Q: What does r2SCAN give for orthorhombic Ba3Ag4As4 (Immm)?
A: The heat of formation is -0.75 eV atom⁻¹.

Q: What does r2SCAN give for the (211) surface of Ti2CrRh (Fm-3m)?
A: The surface energy γ is 2.30 J/m².

Task: estimate the r2SCAN result for monoclinic Fe2InO4 (C2/m).
Answer: total magnetic moment per atom 0.00 Bohr magnetons per atom

Q: What does r2SCAN give for cubic Ti3ZnO (Pm-3m)?
A: The calculated electronic band gap is 0.00 eV.

Q: What does PBEsol+DMFT at 600 K with a fixed double counting give for orthorhombic Mn2FeGe3 (Cmmm)?
A: The percentage of magnetic-ion-derived states at the poorer edge of the DMFT gap Eg, reported as 0 if Eg is zero or set by a wide band is 0.00 %.

Task: estimate the r2SCAN result for rhombohedral ZrNbC2 (R-3m).
Answer: bulk modulus B0 271 GPa

Q: What does G0W0 with the Bethe-Salpeter equation (from r2SCAN) give for monoclinic LaSnF7 (P21/c)?
A: The calculated optical band gap (G0W0-BSE) is 8.75 eV, the lowest direct exciton energy (G0W0+BSE) is 8.75 eV and the calculated excitonic binding energy entering the optical bandgap is 1.30 eV.

Task: estimate the r2SCAN result for the (111) surface plane of tetragonal Zr2Rh5Ga (P4/mmm).
Answer: surface energy γ 2.29 J/m²

Task: estimate the PBEsol result for X2-Sc2SiO5 (C2/c) (compare: mixture).
Answer: volume V from the PBE functional revised for solids (PBEsol) 11.62 Å³ per atom and formation energy calculated with the PBEsol functional -3.353 eV atom⁻¹

Task: estimate the r2SCAN result for tetragonal Cu3Ga3SiSe8 (P-4).
Answer: first-step mass loss due to Se release 14.9 %

Task: estimate the GW (G0W0 from HSE06) result for orthorhombic In4SnO7 (Pmn21).
Answer: calculated electronic band gap 3.22 eV

Task: estimate the r2SCAN+DMFT at 600 K with U = 5 eV, paramagnetic result for Mg3NiO4 (Pm-3m) (u: 5.0, double counting: following, bands: r2scan, kelvin: 600).
Answer: band gap of the paramagnetic state from DMFT 3.0 eV, largest long-lived local moment along one axis in paramagnetic DMFT 1.80 Bohr magnetons and maximum root-mean-square z component of the instantaneous local moment in DMFT 1.85 Bohr magnetons

Task: estimate the r2SCAN result for the (20-1) surface of Ta3Al2Si4 (C2).
Answer: surface energy γ 2.18 J/m²

Q: What does r2SCAN give for L12 Ni3Ge (Pm-3m)?
A: The shear modulus is 99 GPa and the Young's modulus is 257 GPa.

Task: estimate the G0W0 with spin-orbit coupling result for trigonal Na3LaO3 (P-31m).
Answer: calculated electronic band gap 5.09 eV

Task: estimate the r2SCAN0 result for Lu2MgTe4 (Fd-3m).
Answer: average volume per atom 33.8 Å³ per atom